DFT results

* FrIF4 (I4/mcm): r2SCAN meta-GGA atomic volume 25.2 Å³ per atom
* TiVMoGa (F-43m): r2SCAN meta-GGA volume-specific absorption cross-section σ_abs/V of a small sphere in H₂O (400–700 nm) 8.6 μm²/μm³, volume-specific absorption cross-section σ_abs/V of a small sphere in H₂O (700–1350 nm) 3.3 μm²/μm³
* Ag4NiTeO6 (P-1): r2SCAN+U magnetic moment per atom 0.17 μB per atom
* Y2TaPd9 (P4/mmm): r2SCAN meta-GGA λ at the reflectance dip 450 nm, minimum reflectance of the dip 54 %
* Mn3Be2Si4 (C2/c): r2SCAN meta-GGA Mn 3d orbital occupancy per atom 6.2, centroid of the occupied Mn 3d PDOS (EF = 0) -1.90 eV, Si 3p orbital occupancy per atom 2.7, centroid of the occupied Si 3p PDOS (EF = 0) -5.00 eV
* FrRbSe2 (P-62m): r2SCAN+rVV10 calculated E_gap 1.24 eV
* Sr3Au4Al4 (I-43m): r2SCAN meta-GGA shear modulus 16.8 GPa, elastic modulus 46.5 GPa, lateral contraction ratio ν 0.39, ρ 7.46 g cm⁻³, bulk modulus (K) 69.0 GPa, universal anisotropy index A^U 3.0
* Sc8Ni2Ru (C2/m): r2SCAN meta-GGA atomic volume 19.6 Å³ per atom
* half-Heusler ZrRhBi: r2SCAN meta-GGA atomic volume 21.9 Å³ per atom
* Li3Ni3O3F5 (Cm): r2SCAN+U b-axis electron effective mass 0.74 m_e, conduction-band effective mass at 3° from the c axis 2.2 m_e, effective mass of electrons at an angle of 3° to the normal of the (100) plane 37 m_e
* LiCo(CO3)2·4H2O (Cc): r2SCAN+U+rVV10 O 2p orbital occupancy per atom 4.8, occupied O 2p band center relative to the valence band maximum -3.47 eV
* Cs2AmCl8 (C2/m): r2SCAN+rVV10 valence-band hole effective mass at an angle of 19° to the reciprocal axis a* 0.88 m_e
* Li2CaMnI6 (R3): r2SCAN+U+rVV10 Mn 3d orbital occupancy per atom 5.3, occupied Mn 3d band center relative to the valence band maximum -3.70 eV, I 5p orbital occupancy per atom 5.6, occupied I 5p band center relative to the valence band maximum -1.42 eV
* Bi2AlS4Br (C2/m): r2SCAN+rVV10 valence-band hole effective mass at an angle of 16° to the reciprocal axis a* 0.55 m_e, mh* (∥ b) 0.62 m_e, hole effective mass at 16 degrees from the crystallographic c direction 3.4 m_e
* Y2MgPdO6 (R-3): r2SCAN meta-GGA shortest Pd–O distance 1.98 Å, shortest Mg–O distance 2.04 Å, shortest Y–O distance 2.22 Å
* Cs2BaCd2O4 (C2/m): r2SCAN meta-GGA r2SCAN-calculated gap in the absence of spin-orbit effects 1.93 eV